Computed values

Task: estimate the r2SCAN meta-GGA result for AlCu$_2$Sc (Fm$\bar{3}$m).
Answer: DOS near E$_F$ (about ±0.2 eV) 0.365 states/eV per atom and Fermi-surface average of v$_F$ 5.944 10⁵ m/s

Task: estimate the HSE06 hybrid DFT result for Ba$_3$O$_2$ (I4$_1$md) (remark: doubtful: the gap is so narrow that the bands may be crossed or inverted).
Answer: calculated bandgap energy 0.06 eV